At the harmonic transition-state theory on optB88-vdW//rev-vdW-DF2 level, the dissociation of adsorbed CH₃CH(C)NCHCNCCH₂ into adsorbed CH₃CH(C)NCHCNCCH and H on Ni(111) (remark: the same calculation in rev-vdW-DF2 missed its lab check on barriers; close to its periodic image, so may depend on the cell's size) shows a log10(kf/s⁻¹) at 200 °C of 7.3, a log10(kf/s⁻¹) at 300 °C of 8.4, a log10(kf/s⁻¹) at 400 °C of 9.2 and a log10 of the reverse reaction rate per site in s⁻¹ at unit coverages and 300 °C of 6.5.
According to RPBE//r2SCAN+rVV10, the reaction SiH4(g) + Cl* → H* + SiH3Cl(g) (exchange with a surface group; the two bonds swap partners) at a surface Ge atom next to Ge on Si(001)-(2×1)-Cl surface (in-plane supercell area 2.36 nm²) (remark: not checked against measurements; includes a rearrangement after desorption; other bonds change too) has a desorption energy E_des (gaseous product) of -1.07 eV.
At the rev-vdW-DF2 level, Pd adsorbed on free-standing monolayer 1T-PtSe₂ (remark: not checked against measurements) shows an E_f(q = 0), μ_Pd = μ(fcc Pd) of 1.58 eV.
According to r2SCAN meta-GGA, the (22-41)[1-100] symmetric tilt grain boundary in hcp Zr (remark: r2SCAN puts another bulk phase lower; may depend on the cell's size; the boundary is a wide layer) has a largest interstitial site radius, taken to the nearest atomic centre rather than the atom's surface of 2.47 Å.
At the HISS level, N on O's site in InGaZnO4 (space group P2/m) (with its cations ordered, on the O site with 2 Ga + 2 Zn neighbours at a mean 2.03 Å, net spin 2 μB at charge +1 and 1 μB at charge 0, in a metastable form at charge +1) (remark: one charge is never the lowest (negative U)) shows a generalized coordinate change ΔQ, charge states +1/0 of 3.14 amu^½ Å and a maximum atomic displacement between charge states +1 and 0 of 0.21 Å.
At the r2SCAN (VASP) level, interstitial lithium at the (0001) quadruple Shockley stacking fault, (4,4) in Zhdanov notation, in CSi (space group P6₃mc) (4H stacking, Zhdanov indices ordered towards the Si face, total charge +1 e) (remark: not checked against measurements; uncertain by about 0.01 eV from the potential step across the fault) shows an energy of segregation from the guest's lower-energy side of the polar fault to its preferred site within or next to the fault (negative when bound) of 0.066 eV.
At the scalar-relativistic r2SCAN level, an isolated pair of neutral Tc and Bi atoms (lowest electronic state found) shows a HOMO level at 1.5 Å separation of -4.21 eV, a HOMO level at 1.6 Å separation of -4.06 eV, a HOMO level at 1.8 Å separation of -4.06 eV, a HOMO level at 2 Å separation of -3.98 eV, a HOMO level at 2.2 Å separation of -3.95 eV and a HOMO level at 2.4 Å separation of -4.01 eV.
At the r2SCAN meta-GGA level, an unsupported (111) film with a thickness of 0.78 nm, made of AlRu (space group Pm3̄m) (9 atomic layers thick, Al-terminated top and bottom, top side covered with 6.5 ordered N adatoms per nm², current in the [101̄] direction at 300 K, site-projected within atomic spheres) (remark: the adsorbed layer is unstable against desorbing as molecules) shows a relative contribution of atomic layer 6 from the top (ruthenium) to the ballistic conductance of 14.9 %, a relative contribution of atomic layer 7 from the top (aluminum) to the ballistic conductance of 1.3 %, a relative contribution of atomic layer 8 from the top (ruthenium) to the ballistic conductance of 37.0 % and a relative contribution of atomic layer 9 from the top (aluminum) to the ballistic conductance of 4.5 %.